Simulation summary

Task: estimate the r2SCAN on r2SCAN+rVV10 geometries result for a surface Ir atom (bonded to 9 Ir, and to N of the adsorbate; 1.1 Å below the adsorbate-free surface's top heavy atom) beside reacted SiH3(NEt2) (split into C4H11NSi (on Ir and O), OH (with O from the slab, with no bond to the surface) and H (on Ir)) on (2×2)-O_fcc/Ir(111) at θ_O = 0.25 (surface concentration Γ = 0.98 nm⁻²) (remark: other products may be lower).
Answer: ground-state Bader charge of Ir 0.14 e and Bader charge of Ir with the core hole (hole charge included) -0.02 e